First-principles data

* LuSb3O9 in P21/m: r2SCAN meta-GGA elastic shear modulus 92 GPa, Young's modulus 231 GPa
* PdGeO3 in Pnma: r2SCAN meta-GGA elastic shear modulus 55 GPa, Young's modulus 146 GPa
* TiNi2Pt in Cmcm: r2SCAN meta-GGA elastic shear modulus 110 GPa, Young's modulus 283 GPa
* As4Zr5 in P6_3/mcm: r2SCAN meta-GGA elastic shear modulus 64 GPa, Young's modulus 166 GPa
* Cs6InAs3 in P21/m: r2SCAN+rVV10 elastic shear modulus 10 GPa, Young's modulus 25 GPa
* AsGdNaRu3Si2 in P4/nmm: r2SCAN meta-GGA elastic shear modulus 55 GPa, Young's modulus 139 GPa
* CaYO2 in P4/nmm: r2SCAN meta-GGA elastic shear modulus 93 GPa, Young's modulus 229 GPa
* Co2Si in Pnma: r2SCAN meta-GGA elastic shear modulus 118 GPa, Young's modulus 303 GPa [expt.: Young's modulus 150 GPa]
* FH2LaO2 in P2_1/m: r2SCAN meta-GGA elastic shear modulus 24 GPa, Young's modulus 64 GPa
* Al5Ti3 in C2/m: r2SCAN meta-GGA elastic shear modulus 82 GPa, Young's modulus 200 GPa
* CaPd3S4 in Pm-3n: r2SCAN meta-GGA elastic shear modulus 34 GPa, Young's modulus 93 GPa
* Pd5TeTi in P4/mmm: r2SCAN meta-GGA elastic shear modulus 39 GPa, Young's modulus 107 GPa
* Na2Zr2In2N in P-3m1: r2SCAN+rVV10 elastic shear modulus 19 GPa, Young's modulus 51 GPa
* CaIrO3 in Cmcm: r2SCAN meta-GGA elastic shear modulus 83 GPa, Young's modulus 215 GPa
* Li7Ag2As3 in P63cm: r2SCAN+rVV10 elastic shear modulus 27 GPa, Young's modulus 68 GPa
* C12Hf6O6Rb2Ti9 in P-31m: r2SCAN meta-GGA elastic shear modulus 98 GPa, Young's modulus 245 GPa
* Li4Mg2SiTe2 in P-3m1: r2SCAN meta-GGA elastic shear modulus 28 GPa, Young's modulus 67 GPa
* Cd4MnPd5 in P4/mmm: r2SCAN meta-GGA elastic shear modulus 50 GPa, Young's modulus 132 GPa
* CaCu4Y4Zn in P4/m: r2SCAN meta-GGA elastic shear modulus 31 GPa, Young's modulus 81 GPa
* CaZnGe in P63/mmc: GGA-PBEsol elastic shear modulus 43 GPa, Young's modulus 103 GPa
* In4Mg3 in Cmmm: r2SCAN+rVV10 elastic shear modulus 17 GPa, Young's modulus 45 GPa
* Na2SrGeSb2(PO4)6 in C2/c: GGA-PBEsol elastic shear modulus 34 GPa, Young's modulus 81 GPa
* Be4CdTe5 in Pmn2_1: r2SCAN meta-GGA elastic shear modulus 33 GPa, Young's modulus 82 GPa
* AgBeLiS4Si in I-4: r2SCAN meta-GGA elastic shear modulus 28 GPa, Young's modulus 73 GPa